First-principles data

When HfZrPd3Ag in Imm2 is calculated with r²SCAN, the E<sub>f</sub> is -0.7 eV atom⁻¹.

When beta-trilithium nitride is calculated with HSE06, the E<sub>f</sub> is -0.4 eV atom⁻¹. When Li3N (P6/mmm) is measured, the formation enthalpy is -164 kJ/mol, or -0.425 eV/atom.

When Ag<sub>3</sub>SbS<sub>2</sub>TeSe in P1 is calculated with PBEsol+D3(BJ) (remark: doubtful: it includes the strain energy of another functional's geometry), the E<sub>f</sub> is 0.0 eV atom⁻¹.

We ran rSCAN on intermetallic CaLaNi in I4mm and found that its E<sub>f</sub> is -0.1 eV atom⁻¹.

When Ti<sub>3</sub>VC<sub>2</sub>N<sub>2</sub> in Cmmm is calculated with r2SCAN-L, the E<sub>f</sub> is -1.3 eV atom⁻¹.

We ran LDA on Cu<sub>2</sub>GeTe<sub>3</sub> (copper germanium telluride) in Imm2 (remark: doubtful: it includes the strain energy of another functional's geometry) and found that its E<sub>f</sub> is 0.0 eV atom⁻¹. Experimentally, Cu2GeTe3 (phase not stated) has a formation enthalpy of -92 kJ/mol (298 K, EMF).

We ran HSE06 on intermetallic VPd<sub>2</sub> in Cmcm (remark: doubtful) and found that its E<sub>f</sub> is -0.5 eV atom⁻¹.

When Hf<sub>2</sub>PtS<sub>4</sub>Se<sub>2</sub> in C2/m is calculated with r²SCAN (remark: doubtful: it includes the strain energy of another functional's geometry), the E<sub>f</sub> is -1.3 eV atom⁻¹.

When intermetallic SrPdAuAg in I-4m2 is calculated with GGA-PBEsol, the E<sub>f</sub> is -0.3 eV atom⁻¹.

When LuRu2P2 in I4/mmm is calculated with HSE06, the E<sub>f</sub> is -1.2 eV atom⁻¹.

We ran GGA-PBEsol on Ag3AuInSn in P3m1 and found that its E<sub>f</sub> is 0.0 eV atom⁻¹.

We ran r²SCAN on ordered Ba<sub>0.5</sub>Sr<sub>0.5</sub>IrGe<sub>3</sub> in Amm2 and found that its E<sub>f</sub> is -0.6 eV atom⁻¹.